| Compound | Space group | Functional | Remark | E_mix (ref. Ca2AuO2Cl and Sr2AuO2Cl, both R-3m) [meV/atom] |
|---|---|---|---|---|
| Sr3CaAu2O4Cl2 | Pm | DFT (LDA) | doubtful: it includes the strain energy of another functional's geometry | 7.962 |